Simulation summary

Q: What does DFT (r2SCAN) give for Ga2Mg5Sr (Immm)?
A: The Re(ε) at 633 nm is -8.7 and the dielectric loss factor ε″ at 633 nm wavelength is 28.

Task: estimate the DFT (r2SCAN) result for Ga3Ag4Sr2Ge (P-4m2).
Answer: Re(ε) at 633 nm -14 and dielectric loss factor ε″ at 633 nm wavelength 13